First-principles data

* an O vacancy with added H near the interface of amorphous ZrO2 on amorphous Al2O3, 5.2 Å into the amorphous Al2O3 from interface 1: DFT-r2SCAN (remark: one site in one model; includes a wider rearrangement of the stack; its depth differs with its charge; not checked against measurements) binding energy (positive if bound) relative to interstitial H 4.7 Å into the amorphous Al2O3, Fermi level at the CBM of amorphous ZrO2 0.32 eV